DFT results

| Crystal | Space group | System | Method | Remark | Result |
|---|---|---|---|---|---|
| K₆AsBi | P6̄m2, #187 | - | WC | doubtful: the gap is so narrow that the bands may be crossed or inverted | calculated energy band gap 0.09 eV |
| AlIn₅P₂As₄ | P3m1, #156 | tellurium-for-phosphorus substitution (Te(P)) (next to 3 Al and 1 In), site fraction 1/8 | PET-OMAD-S (machine-learned potential) | - | substitution energy -0.06 eV |
| Sc2Co6B | Fm-3m | neutral Co-on-Sc antisite, 36-atom cell | r2SCAN+rVV10 | - | DOS near EF (about ±0.4 eV) 0.722 states/eV per atom; spin polarization P close to the Fermi level -74.22 %; total spin moment per cell 22.95 μ_B; maximum local spin moment 2.102 μ_B |
| Zn₂Ni₄Y₂La | C2/m, #12 | (010) face, 6.2 Å thick film | PBEsol | - | DOS near EF (about ±0.2 eV) 0.696 states/eV per atom |
| AlRu₃Ta₂ | P4/mmm, #123 | (101) face, 5.9 Å thick film | HSE06 | - | vacuum work function 3.82 eV |
| SrTeF₆ | C2/m, #12 | - | PBEsol | - | cell volume per atom 22.4 Å³/atom |
| Li2NiO2 | P-3m1 | (0001) surface, 4.9 Å film | PBEsol+U | - | magnetization M 0.40 Bohr magnetons per atom |
| Ga₆InP₂N₂Sb₃ | Cm, #8 | - | LDA | - | DOS near EF (about ±0.4 eV) 0.131 states/eV per atom |